Crystal	Case	Theory	Remark	Intrinsic-atomic-orbital (IAO) charge of Zr (ground state) [e]
o-phase Hf0.5Zr0.5O2(100) on an amorphous SiO2 layer	Zr atom (bonded to 6 O at 2.05 to 2.46 Å; 2.1 Å from the defect's centre; 3.6 Å into the orthorhombic Hf0.5Zr0.5O2 from the interface) at an O vacancy (charge -2; 1.8 Å into the orthorhombic Hf0.5Zr0.5O2 from the interface) in a stack	HSE06	one small model of the interface; the alloy is an ordered stand-in	1.12
bilayer of a-ZrO2 on top of a-Al2O3	Zr atom (bonded to 5 O at 1.97 to 2.26 Å and 1 H at 1.97 Å; bonded to the added H; 0.9 Å into the amorphous ZrO2 from the interface) at interstitial H (charge -1; 0.1 Å into the amorphous Al2O3 from the interface) in a stack	HSE06	one small model of the interface	1.54